InGaZnO4 in a low-density amorphous state at 5.24 g/cm³, O atom (bonded to 1 Ga and 2 Zn at 1.86 to 1.95 Å), melt-quench model no. 2, without defects by HSE06 on r2SCAN geometries (remark: such values missed their lab check; a learned potential made the glass) -> oxygen-17 quadrupolar coupling C_Q -3.53 MHz
ZrSi2 (Cmcm), random distribution of silicon vacancies, 4% of Si sites, equivalent to 2.9 per 100 total lattice sites by r2SCAN on PBEsol geometries -> density of states at the Fermi level 0.21 states/(eV atom)
ordered Hf0.5Zr0.5O2 (Pc), defect pair of Si on the Hf site and an O vacancy, chemically ordered alloy, most stable configuration at every charge state by DD-r2SCAN (remark: not checked against measurements) -> lowest of the three principal elastic dipole components, charge +2, Fermi level pinned to the VBM (positive = lattice dilation) -11.6 eV, intermediate principal value of the elastic dipole tensor (positive = expansive) for charge state +2, Fermi level at the VBM -5.4 eV, maximum eigenvalue of the elastic dipole tensor Pij for q = +2 and EF = E_VBM (positive = expansive) 2.3 eV
Ta substituting for one Si atom at a depth of 2.7 Å in Si-terminated IrSi(011), crystal axes b, a, c in order of increasing length by BEEF-vdW on rescaled rev-vdW-DF2 geometries (remark: the same calculation in rev-vdW-DF2 missed its lab check on pure metals; a whole plane shifted sideways, so it may depend on the slab's size; reference state: a whole plane shifted sideways, so it may depend on the slab's size) -> E_seg (vs. equivalent site 4.5 Å deep, negative when this site is preferred) -0.47 eV
α-quartz SiO2(0001) with 9.7 geminal silanols per nm², recoil ejection of OH from the surface, one run with OH recoiling as a unit at an initial 8.136 eV along the outward normal, bound to the surface by 1 O–Si bond, its O starting 0.01 Å below the uppermost atom, 1.44 nm² supercell at 0 K by r2SCAN molecular dynamics -> normal kinetic energy of OH at 5.76 fs 6.81 eV, normal kinetic energy of OH at 12.32 fs 4.63 eV, normal kinetic energy of OH at 20.32 fs 2.77 eV, normal kinetic energy of OH at 29.32 fs 1.70 eV, normal kinetic energy of OH at 42.82 fs 1.07 eV, normal kinetic energy of OH at 57.82 fs 0.79 eV
P42/nmc tetragonal HfO2 containing 6.25% cerium on the metal sites, in-plane cell vectors of the polar phase's (111) plane scaled by -2% biaxial strain, own orientation of lowest energy, one special quasi-random Hf30Ce2O64 cell by r2SCAN+rVV10 (remark: this method missed its lab check; the tetragonal cell is distorted, and is tetragonal only on average) -> energy difference from the polar Pca2_1 film, E − E_film(Pca2_1) 27.7 meV per formula unit
adsorption of CH4 on bare hexagonal La2O3(0001), associative (non-dissociative) adsorption at 0.83 nm⁻² by RPBE-D3//r2SCAN+rVV10 -> electronic adsorption energy ΔE_ads, exothermic negative -0.18 eV
corundum (Al2O3), defect pair of C on the Al site and C on the Al site, charge -4, C1 symmetry, local vibrational mode: the highest of 5, shared by the defect's C and C by HSE06 at r2SCAN's lattice (remark: its lab check passed, but had no case like this) -> ν_harm 1892 1/cm
CO(ads) → C(ads) + O(ads) over Al-terminated Al3Ti (110) by RPBE//rev-vdW-DF2 -> activation barrier relative to the adsorbed reactant 1.04 eV, Ea,app (from the gas-phase reactant) 0.23 eV
R3m InGaZnO4 with 11.1% of the Zn atoms replaced by Ge (1.4×10²¹ cm⁻³), crystal with separate Ga and Zn layers, neutral dopants in a periodic supercell, undoped r2SCAN lattice parameters, without SOC by DFT (r2SCAN) (remark: the same calculation in HSE06 missed its lab check) -> free-carrier optical mass for light polarised along c (rigid-band host, equal electron concentration) 1.01 m_e, optical effective mass perpendicular to the c axis (undoped host, rigid bands, same electron concentration) 0.540 m_e
amorphous 3:1:2 indium-gallium-zinc oxide, O atom (bonded to 4 In; 2.57 Å from the defect) at an O vacancy holding two H (charge 0; as two H on metals; the missing O was bonded to 4 In; nearest metals In at 1.9 Å, In at 2.2 Å, In at 2.4 Å, In at 2.4 Å and Ga at 3.4 Å) by HSE06 on r2SCAN geometries (remark: such values missed their lab check; a learned potential made the glass) -> oxygen-17 quadrupolar coupling C_Q -1.83 MHz
a rearranged form of fluorinated rutile TiO2(110), with terminal F and bridging F, after adsorbing 5.2 HF per nm², 1.15 nm² cell by r2SCAN+rVV10 (remark: a rebuilt layer, which a real surface needn't reach; sensitive to the slab's thickness) -> mean Bader charge before the modification, lifted surface Ti bonded to 2 F of the added atoms 2.40 e, post-modification mean Bader charge, lifted surface Ti bonded to 2 added F 2.50 e, mean length of the intact back bonds to F, O before the modification (lifted surface Ti bonded to 2 F of the added atoms) 2.043 Å, mean length of the intact back bonds to F, O after the modification (lifted surface Ti bonded to 2 F of the added atoms) 2.005 Å
amorphous 4:1:1 indium-gallium-zinc oxide, In atom (bonded to 4 O; 3.51 Å from the defect) at an O vacancy (charge 0; the missing O was bonded to 4 In; nearest metals In at 1.7 Å, In at 1.9 Å, In at 2.4 Å, In at 2.7 Å and In at 3.5 Å) by DFT (r2SCAN) (remark: such values missed their lab check, which had only other elements; a learned potential made the glass) -> ¹¹⁵In C_Q -162 MHz, η (EFG) 0.71
oxidative attack of the HO2⁻ ion in water on the Si–Si bond of SiHF-Si at a (100)-type edge of the hydrogen-terminated Si10 cage model of silicon, 3 more waters included explicitly, 1 mol dm⁻³ etchant, oxidation proceeds stepwise by B3LYP-D4/C-PCM (remark: this method missed its lab check) -> ΔG at 25 °C from the lower to the upper of the two points defining the ωB97M-V barrier 17.4 kJ mol⁻¹
B1-phase AlN with Yb occupying 16.7% of cation sites, cell and ions relaxed to zero stress, single Al40Yb8N48 SQS cell by HSE06 on r2SCAN+rVV10 geometries (remark: the same calculation in r2SCAN+rVV10 missed its lab check) -> energy relative to the wurtzite-type (B4) structure 334.2 meV per formula unit
one Pd atom on a free-standing octahedral (1T) HfSe2 monolayer missing one Se atom from the upper face and a nearest Se atom from the lower face by rev-vdW-DF2 on r2SCAN+rVV10 geometries (remark: the same calculation in r2SCAN+rVV10 missed its lab check; the empty opening is metastable) -> depth of the deepest binding site below the free-atom energy (positive if bound) 5.10 eV, saddle-point energy for permeation relative to the free atom -4.20 eV, energy relative to an adatom on the pristine sheet at its deepest site -1.73 eV, transition-state energy of through-layer migration, adatom on the pristine layer as reference -0.84 eV